Computed values

DFT-LDA gives TiSnPbSrO6 (I-4, tetragonal) (+0.75% biaxial strain in the (100) plane) a hole effective mass mh* harmonically averaged over directions of 1.206 mₑ, a strain energy per atom of 1.283 meV/atom and an average in-plane stress (σxx + σyy)/2 (tensile > 0) of 2.425 GPa.